Compound, System, Functional, Remark, Result
NH3 on Cu(111), 0.9 nm² surface supercell, harmonic free energies on optB88-vdW//rev-vdW-DF2, "rough, and ignores reactions", "equilibrium coverage (200 °C, under 10 Pa of NH3) 0.0 per nm²; equilibrium coverage (300 °C, under 10 Pa of NH3) 0.0 per nm²; equilibrium coverage (400 °C, under 10 Pa of NH3) 0.0 per nm²"
H adatom layer on RuAl(110) terminated by both Al and Ru atoms, 1.01 nm² surface supercell, harmonic free energies on rev-vdW-DF2, "not checked against measurements; rough, and ignores reactions", "equilibrium coverage (200 °C, under 10 Pa of H2) 7.9 per nm²; equilibrium coverage (300 °C, under 10 Pa of H2) 7.9 per nm²; equilibrium coverage (400 °C, under 10 Pa of H2) 7.9 per nm²"